DFT results

- Co3IrSb4TeSe3 (R3): optB88-vdW+U (remark: doubtful: it includes the strain energy of another functional's geometry) energy of mixing from Ir4Sb4TeSe3 and Co4Sb4TeSe3 in the R3 structure -0.918 meV/atom